Computed values

Q: What does r2SCAN give for an O atom (bonded to 2 In, 1 Ga and 1 Zn; to 3 In and 1 Ga without the defect; 2.83 Å from the defect) at an O vacancy holding one H (charge -1; as H on metal; the missing O was bonded to 2 In and 1 Zn; nearest metals In at 1.9 Å, Zn at 2.2 Å, In at 2.2 Å, Ga at 3.3 Å and Ga at 3.6 Å) in non-crystalline InGaZnO$_4$ (remark: not checked against measurements; a learned potential made the glass; it may ionize in a larger cell; metals trap two of the electrons, and in HSE06 such forms are almost never as stable as charge +1; includes a lasting rearrangement of the glass; without the cell's charged background, about 0.2 eV higher per unit of positive charge; with the core hole its sign may differ)?
A: The O 1s binding energy shift in the initial-state approximation, relative to the O mean in the pristine film is 0.07 eV and the O 1s binding energy shift without final-state effects, relative to the same atom in the absence of the defect is -0.05 eV.